* a-InGaZnO (In:Ga:Zn = 1:1:2), Zn atom (with a share of the trapped electrons; neighbours O at 1.95, 2.00 and 2.13 Å; nearest metal Zn at 2.49 Å; 1.78 Å from the defect) at an O vacancy (charge 0; the missing O was bonded to 1 In, 1 Ga and 2 Zn; nearest metals Zn at 1.8 Å, In at 1.9 Å, Zn at 1.9 Å, Ga at 2.5 Å and Zn at 3.4 Å): DFT (r2SCAN) (remark: a learned potential made the glass) change in s-orbital occupation in the atomic sphere relative to the same atom in the defect-free structure 0.05
* amorphous In-Ga oxide (In:Ga = 1:2), Ga atom (with a share of the trapped electrons; neighbours O at 1.92, 1.94 and 1.95 Å; nearest metal Ga at 2.68 Å; 1.64 Å from the defect) at an O vacancy (charge 0; the missing O was bonded to 3 Ga; nearest metals Ga at 1.5 Å, Ga at 1.6 Å, Ga at 2.6 Å, In at 3.1 Å and Ga at 3.4 Å): DFT (r2SCAN) (remark: a learned potential made the glass) change in s-orbital occupation in the atomic sphere relative to the same atom in the defect-free structure 0.12
* In2O3 with an amorphous structure, In atom (with a share of the trapped electrons; neighbours O at 2.09, 2.21, 2.30 and 2.38 Å; nearest metal In at 3.06 Å; 1.84 Å from the defect) at an O vacancy with one H 2.8 Å away (charge -1; as H on metal; the missing O was bonded to 4 In; the metals nearest to the vacant site are In at 1.8 Å, In at 2.1 Å, In at 2.1 Å, In at 2.6 Å and In at 3.7 Å): DFT (r2SCAN) (remark: a learned potential made the glass; it may ionize in a larger cell; metals trap two of the electrons, and in HSE06 such forms are almost never as stable as charge +1) change in s-orbital occupation in the atomic sphere relative to the same atom in the defect-free structure 0.15
* amorphous Ga-Zn oxide (Ga:Zn = 5:1), Ga atom (with a share of the trapped electrons; neighbours O at 1.91, 1.92, 2.10 and 2.17 Å; nearest metal Ga at 2.40 Å; 4.66 Å from the defect) at interstitial H (charge -1; as a hydroxyl; nearest metals Ga at 2.3 Å, Ga at 2.4 Å, Ga at 2.4 Å, Zn at 2.7 Å and Ga at 3.1 Å): DFT (r2SCAN) (remark: a learned potential made the glass; metals trap two of the electrons; includes a lasting rearrangement of the glass) change in s-orbital occupation in the atomic sphere relative to the same atom in the defect-free structure 0.08
* amorphous In-Ga-Zn oxide (In:Ga:Zn = 3:2:1), In atom (with a share of the trapped electrons; neighbours O at 2.12, 2.21, 2.22 and 2.34 Å; H at 2.11 Å; nearest metal Ga at 2.53 Å; 1.82 Å from the defect) at an O vacancy holding one H (charge -1; as H on metal; the missing O was bonded to 2 In and 1 Ga; nearest metals Ga at 1.7 Å, In at 1.8 Å, In at 2.2 Å, Ga at 3.1 Å and Ga at 3.4 Å): DFT (r2SCAN) (remark: a learned potential made the glass; it may ionize in a larger cell; metals trap two of the electrons, and in HSE06 such forms are almost never as stable as charge +1) change in s-orbital occupation in the atomic sphere relative to the same atom in the defect-free structure 0.10
* Ga2O3 with an amorphous structure, Ga atom (with a share of the trapped electrons; neighbours O at 1.87, 1.96 and 2.02 Å; nearest metal Ga at 2.53 Å; 5.79 Å from the defect) at interstitial H (charge -1; as a hydroxyl; nearest metals Ga at 2.5 Å, Ga at 2.5 Å, Ga at 2.7 Å, Ga at 2.9 Å and Ga at 3.1 Å): DFT (r2SCAN) (remark: a learned potential made the glass; metals trap two of the electrons) change in s-orbital occupation in the atomic sphere relative to the same atom in the defect-free structure 0.18
* a-InGaZnO (In:Ga:Zn = 2:1:3), In atom (with a share of the trapped electrons; neighbours O at 2.07, 2.21, 2.27 and 2.46 Å; nearest metal Zn at 2.55 Å; 1.76 Å from the defect) at an O vacancy (charge 0; the missing O was bonded to 1 In and 2 Zn; nearest metals Zn at 1.2 Å, In at 1.8 Å, Zn at 2.5 Å, Zn at 3.3 Å and Zn at 3.3 Å): DFT (r2SCAN) (remark: a learned potential made the glass) change in s-orbital occupation in the atomic sphere relative to the same atom in the defect-free structure 0.12
* amorphous InGaZnO4, Zn atom (with a share of the trapped electrons; neighbours O at 2.08, 2.08, 2.08 and 2.30 Å; nearest metal Zn at 2.53 Å; 1.79 Å from the defect) at an O vacancy with one H 3.5 Å away (charge -1; as H on metal; the missing O was bonded to 3 In and 1 Zn; the metals nearest to the vacant site are Zn at 1.5 Å, Zn at 1.7 Å, Zn at 1.8 Å, Zn at 2.4 Å and Zn at 3.2 Å): DFT (r2SCAN) (remark: a learned potential made the glass; metals trap two of the electrons, and in HSE06 such forms are almost never as stable as charge +1; includes a lasting rearrangement of the glass) change in s-orbital occupation in the atomic sphere relative to the same atom in the defect-free structure 0.07
* amorphous In-Zn mixed oxide with a molar In-to-Zn ratio of 2:1, In atom (with a share of the trapped electrons; neighbours O at 2.13, 2.13 and 2.33 Å; H at 2.24 Å; nearest metal In at 2.73 Å; 1.71 Å from the defect) at an O vacancy holding one H (charge -1; as H on metal; the missing O was bonded to 3 In; nearest metals In at 1.7 Å, In at 2.3 Å, In at 2.5 Å, In at 3.0 Å and In at 3.0 Å): DFT (r2SCAN) (remark: a learned potential made the glass; the structure isn't a minimum in HSE06; it may ionize in a larger cell; metals trap two of the electrons, and in HSE06 such forms are almost never as stable as charge +1) change in s-orbital occupation in the atomic sphere relative to the same atom in the defect-free structure 0.15
* amorphous In-Zn mixed oxide with a molar In-to-Zn ratio of 1:2, Zn atom (with a share of the trapped electrons; neighbours O at 1.92 and 1.98 Å; nearest metal Zn at 2.40 Å; 2.07 Å from the defect) at an O vacancy holding one H (charge -1; as H on metal; the missing O was bonded to 1 In and 3 Zn; nearest metals Zn at 1.9 Å, Zn at 2.1 Å, In at 2.3 Å, Zn at 2.4 Å and Zn at 2.8 Å): DFT (r2SCAN) (remark: a learned potential made the glass; it may ionize in a larger cell; metals trap two of the electrons, and in HSE06 such forms are almost never as stable as charge +1) change in s-orbital occupation in the atomic sphere relative to the same atom in the defect-free structure 0.11
* amorphous Ga-Zn oxide (Ga:Zn = 1:5), Ga atom (with a share of the trapped electrons; neighbours O at 1.87, 1.91 and 1.96 Å; nearest metal Zn at 2.48 Å; 4.16 Å from the defect) at interstitial H (charge -1; as a hydroxyl; nearest metals Zn at 2.4 Å, Zn at 2.5 Å, Zn at 2.5 Å, Zn at 2.6 Å and Ga at 2.8 Å): DFT (r2SCAN) (remark: a learned potential made the glass; metals trap two of the electrons, and in HSE06 such forms are almost never as stable as charge +1; includes a lasting rearrangement of the glass) change in s-orbital occupation in the atomic sphere relative to the same atom in the defect-free structure 0.11
* amorphous In-Ga mixed oxide with a molar In-to-Ga ratio of 3:1, In atom (with a share of the trapped electrons; neighbours O at 2.09, 2.15, 2.16 and 2.27 Å; nearest metal In at 2.87 Å; 1.8 Å from the defect) at an O vacancy (charge 0; the missing O was bonded to 3 In and 1 Ga; nearest metals In at 1.8 Å, In at 2.0 Å, Ga at 2.1 Å, In at 2.7 Å and Ga at 3.7 Å): DFT (r2SCAN) (remark: a learned potential made the glass; it may ionize in a larger cell) change in s-orbital occupation in the atomic sphere relative to the same atom in the defect-free structure 0.10